1. Cs$_2$UO$_2$Cl$_4$ (C2/m, no. 12), neutral Cl vacancy defect (Vac$_{\mathrm{Cl}}$), 36-atom cell: GGA-PBEsol net spin magnetic moment per cell 1 Bohr magnetons, largest single-site spin moment (m$_{max}$) 0.355 Bohr magnetons
2. LuAgSn (P6$_3$mc, no. 186): SOGGA (remark: doubtful: it includes the strain energy of another functional's geometry) formation energy -0.58 eV atom⁻¹
3. tetragonal MoB, (100) surface plane, 6.2 Å film: r²SCAN+SOC workfunction 4.33 eV
4. V$_2$MoAu, (100) surface slab, about 9 Å thick (on the ordered crystal's own axes): HSE (remark: doubtful: the cells may be in different spin or electronic states, so their differences needn't come from the stated change) workfunction 3.91 eV
5. Ta4AlGe (I422), (100) surface, 6.2 Å film: r²SCAN+D3(BJ) workfunction 3.84 eV
6. ordered Ta$_{0.5}$Nb$_{0.5}$C (P$\bar{6}$m2, no. 187), N substitutional on C (N$_{\mathrm{C}}$) (next to 3 Nb and 2 Ta), 1 in 16: PET-OMAD-S (machine-learned potential) substitutional energy -1.47 eV
7. Ag3Al5 (P3m1): r²SCAN lattice parameter a 2.910 Å, lattice parameter c 35.82 Å
8. Na$_2$MnSnSe$_4$ (P$\bar{4}$, no. 81), neutral Na vacancy defect (Vac$_{\mathrm{Na}}$) (site 1 of 2), 32-atom cell, from the pure elements: LDA (remark: doubtful: it includes the strain energy of another functional's geometry) defect formation energy 2.51 eV